Q: What does r²SCAN+rVV10 give for hexagonal antiperovskite Ba3BiN?
A: The calculated VBM–CBM gap is 1.06 eV.

Q: What does HSE06 give for Ba2CdGe2O7 [P-421m]?
A: The calculated VBM–CBM gap is 4.62 eV.

Q: What does HSE06 give for triclinic Sr2WN3 [P-1, #2]?
A: The calculated VBM–CBM gap is 1.71 eV.

Task: estimate the HSE06 result for tetragonal Ba3EuBr4F4 [P4mm, #99].
Answer: calculated VBM–CBM gap 3.30 eV

Q: What does HSE06 give for cubic LiCr2S4 [Fd-3m, #227]?
A: The calculated VBM–CBM gap is 0.00 eV.

Task: estimate the HSE06 result for trigonal KAlW2O8 [P-3m1, #164].
Answer: calculated VBM–CBM gap 6.30 eV

Task: estimate the r²SCAN+rVV10 result for Cs2CuHgBr6 [I4/mmm].
Answer: calculated VBM–CBM gap 0.59 eV

Task: estimate the HSE06 result for triclinic Ni7PdPt3 [P1, #1].
Answer: calculated VBM–CBM gap 0.00 eV

Task: estimate the r²SCAN+U result for MnCr2V3(PO4)6 [P1].
Answer: calculated VBM–CBM gap 0.62 eV

Q: What does r2SCAN give for hexagonal Zr6InSn [P-6m2, #187]?
A: The calculated VBM–CBM gap is 0.00 eV.

Task: estimate the HSE06 result for monoclinic CaAg2SiF8 [P2/m, #10].
Answer: calculated VBM–CBM gap 4.07 eV

Q: What does HSE06 give for monoclinic PbRhH2F8 [C2/m, #12]?
A: The calculated VBM–CBM gap is 1.88 eV.

Task: estimate the HSE06 result for triclinic PuVO3 [P-1, #2].
Answer: calculated VBM–CBM gap 2.50 eV

Task: estimate the HSE06 result for monoclinic RbNaRu2O8 [P2/c, #13].
Answer: calculated VBM–CBM gap 1.52 eV

Q: What does HSE06 give for C10H7Br2NO3S [P-1]?
A: The calculated VBM–CBM gap is 3.56 eV.

Task: estimate the HSE06 result for triclinic C11H6Cl2FN [P-1, #2].
Answer: calculated VBM–CBM gap 4.20 eV